| Compound | Case | Method | Remark | Length of the O–Sn bond [Å] | O–Mo bond length to the adsorbate [Å] |
|---|---|---|---|---|---|
| hydroxylated rutile SnO2(110), with 4.7 terminal OH and 4.7 bridging OH per nm² | surface O atom (bonded to Sn, and to Mo of the adsorbate; 0.1 Å above the adsorbate-free surface's top heavy atom) beside the adsorbed product of the step O-H* + MoO2Cl2 → O-MoO2Cl* + HCl, 0.78 nm⁻² coverage | r²SCAN+rVV10 | the product may have lower forms | 2.03 | 1.81 |